Calculated properties

Crystal & Space group & Case & Theory & Remark & Result \\
\hline
PdS$_{6}$Br$_{2}$ & P-1, No. 2 & - & hybrid DFT (HSE06) & - & calculated lowest direct bandgap 2.041 eV \\
ordered Sr$_{0.75}$Ca$_{0.25}$O & Pm-3m, No. 221 & - & hybrid DFT (HSE06) & - & calculated lowest direct bandgap 4.862 eV; directionally averaged hole effective mass (harmonic mean) 0.880 m0 \\
Al$_{2}$GaS$_{3}$ & C2/m, No. 12 & - & HSE06+D3 & - & calculated lowest direct bandgap 2.808 eV \\
Ga$_{5}$Al$_{3}$Se$_{7}$S & P3m1, No. 156 & P = 1.5 GPa & rev-vdW-DF2 & - & calculated lowest direct bandgap 0.800 eV \\
Ba$_{2}$LaTaO$_{6}$ & C2/m, No. 12 & under uniaxial strain of +1% in the [100] direction & DFT (PBEsol) & - & calculated lowest direct bandgap 3.703 eV \\
SnHgS2 & P-3m1 & - & hybrid DFT (HSE06) & - & calculated lowest direct bandgap 0.966 eV \\
YbI$_{2}$ & Pnnm, No. 58 & - & hybrid DFT (HSE06) & 4f levels left out & calculated lowest direct bandgap 4.653 eV; isotropic shear modulus μ (Hill approximation) 9.72 GPa; modulus of elasticity (Hill average) 24.59 GPa; Voigt-Reuss-Hill Poisson ratio ν$_{VRH}$ 0.265; longitudinal acoustic velocity (polycrystalline average) 2.303 km s⁻¹; transverse sound velocity v$_{t}$ of the polycrystalline aggregate 1.302 km s⁻¹ \\
Cs3NaTe4 & Immm & +1.6% uniaxial strain along [001] & hybrid DFT (HSE06) & - & calculated lowest direct bandgap 1.581 eV; strain-induced change in total energy 0.811 meV per atom; σ$_{uniaxial}$ (tensile > 0) 0.336 GPa \\